H$_2$O$_2$ on Co(0001) by optB88-vdW//rev-vdW-DF2 (remark: the same calculation in rev-vdW-DF2 missed its lab check; some starts fell apart, so it may be short-lived) → surface binding energy of the adsorbate, E$_b$ (negative if bound) -0.60 eV, energy of formation from H$_2$O(g) and H$_2$(g) 2.80 eV
adsorbed atomic N on rutile GeO$_2$(110) fluorinated to 5.6 terminal plus 5.6 bridging F per nm², coverage 0.93 per nm², reacted: NF (with F from the surface, on Ge) by r2SCAN+rVV10 (remark: not checked against measurements; depends on the slab's thickness; other products may be lower) → reactive adsorption energy from the gas (negative if exothermic) -0.39 eV
initially pristine α-Al$_2$O$_3$(1$\bar{1}$02) with HF adsorbed at 4.1 nm⁻², 1.22 nm² cell by HSE06//r2SCAN+rVV10 → ΔV$_{vac}$ relative to the unmodified surface, referenced to the bulk-like potential in the slab interior 1.46 eV
Si transport along the coincidence interface of Mo(110) with β-Si$_3$N$_4$(0001), matched at 15:2 surface cells, rotated by 19.5°, Si3N4 strained by 3.6% and 1.5% by RPBE (remark: the same calculation in r2SCAN missed its lab check; an idealized interface) → E$_m$(Si_Mo–V_Mo) along [$\bar{1}$11] 2.79 eV, E$_m$(Si_Mo–V_Mo) along [1$\bar{1}$2] 2.79 eV, migration energy of the Si interstitial or interstitialcy along [$\bar{1}$11] 3.21 eV, migration energy of the Si interstitial or interstitialcy along [1$\bar{1}$2] 3.28 eV
In-Ga-O in the amorphous phase (In:Ga at. ratio 1:5), In atom (bonded to 6 O; 2.78 Å from the defect) at interstitial H (charge +1; as a hydroxyl; nearest metals Ga at 2.4 Å, Ga at 2.6 Å, Ga at 2.7 Å, In at 2.8 Å and In at 2.9 Å) by LAK on r2SCAN geometries (remark: such values missed their lab check, which had only other elements; a learned potential made the glass; the sign means little, as η is near 1) → nuclear quadrupole interaction constant C_Q(¹¹⁵In) 228 MHz
amorphous InGaZnO$_4$ cooled from the melt at 3 K/ps, O atom (neighbours Ga at 1.91 Å (which has 5 O), In at 2.07 Å (5 O), In at 2.12 Å (5 O); 2.42 Å from the defect) at an O vacancy (charge +2; the missing O was bonded to 3 In and 1 Zn; nearest metals In at 2.2 Å, In at 2.3 Å, In at 2.6 Å, Zn at 2.7 Å and Ga at 3.1 Å), 1 eV broadening, energy scale calibrated to ZnO's measured peak by r2SCAN with a full core hole (remark: such values missed their lab check; a learned potential made the glass) → rising-edge energy at 0.25 Mb in the O K-edge absorption spectrum 531.51 eV, spectral centroid E$_c$ of the oxygen K-edge absorption in the range 528 to 548 eV 538.41 eV, O K-edge XAS peak position (1st of 5 peaks) 532.7 eV, hν at the 2nd of 5 O K-edge absorption maxima 534.4 eV, O K-edge XANES peak position (peak 3 of 5) 536.8 eV, O K-edge XAS peak position (4th of 5 peaks) 538.1 eV
reaction Rh(C2H4)2(Cp)* → Rh(C2H4)(Cp)* + C2H4* on Rh(100) by rev-vdW-DF2 (remark: this method puts whole depositions too far uphill; an adsorbate's ring lies on the surface, and has nearly left its metal; a bond is so stretched that an adsorbate may be little more than its pieces; a pose with a barely broken bond is lower) → reaction energy with each species adsorbed separately -0.97 eV
SiO2 on Si0.5Ge0.5(001) strained to Si, Si dangling bond (backed by two Si and one Ge, a centre of the Pb family) near the interface, 0.9 Å into the Si0.5Ge0.5 from interface 1, total charge 0, reaction: Si-H + H2O → Si-OH + H2 by r2SCAN+rVV10 (remark: one path at one site in one model; not checked against measurements) → reverse activation energy 1.83 eV